Formula, Space group, System, Theory, Remark, Result
CdTe, F-43m, "slip by 1/6[11-2] on the (111) plane, in the glide set, with 10×10²⁰ free holes per cm³", r²SCAN, not checked against measurements, "γ_us (normal relaxation only) 424 mJ/m²; position of the unstable stacking fault as a fraction of the slip vector (normal relaxation only) 0.5; peak restoring shear stress from the GSFE curve, normal-only relaxation 5.64 GPa; GSFE at full slip (normal relaxation only) 10.0 mJ/m²"
the reaction iPr-amd* → CH3CH(CH3)NCCH3* + CH3CH(CH3)N* on Ni/Si-terminated NiSi(111), -, "iPr-amd: N,N'-diisopropylacetamidinate", rev-vdW-DF2, -, "r(C···N) of the scissile bond in the transition structure 1.89 Å; absolute value of the transition-state imaginary frequency, frozen slab 246 cm⁻¹; net adsorbate charge at the transition state from Bader analysis -2.13 e; zero-point energy correction to the forward activation energy -0.04 eV"
MoO2Cl2* → MoO2Cl* + Cl* on Mo(110) precovered with 7.1 CH3/nm², -, 1.12 nm² cell, harmonic transition-state theory on optB88-vdW//rev-vdW-DF2, "the same calculation in rev-vdW-DF2 missed its lab check on clean surfaces' barriers; the layer rearranges into a higher form than its reference, and a lower one may exist; may be too fast, as any rise to the separated fragments isn't counted", "lg(k_fwd/s⁻¹) at 200 °C 9.6; lg(k_fwd/s⁻¹) at 300 °C 10.1; lg(k_fwd/s⁻¹) at 400 °C 10.5; log10(s_r) at 300 °C, with s_r the reactive sticking coefficient without blocking by the layer 0.0"
4H-SiC, -, "Al_C, 4H polytype, hexagonal (h) C site, charge +1, 2 unpaired electrons, no free-carrier scattering, averaged over directions", HSE06 (partly with r2SCAN force constants) + T-matrix and Boltzmann transport, "the same calculation in r2SCAN missed its lab check on dopants that give free carriers; the defect's scattering is probably a little low; leaves out scattering by the defect's spin or reorientation; from a small supercell, whose images affect the defect strongly", "lattice thermal conductivity at 300 K for a defect concentration of 1 × 10¹⁷ cm⁻³ 468 W/(m·K); lattice component of the thermal conductivity at 300 K with 1 × 10¹⁸ defects per cm³ 442 W/(m·K); k_L (300 K, defect conc. 1e19 cm⁻³) 334 W/(m·K); lattice thermal conductivity at 300 K for a defect concentration of 1 × 10²⁰ cm⁻³ 170 W/(m·K)"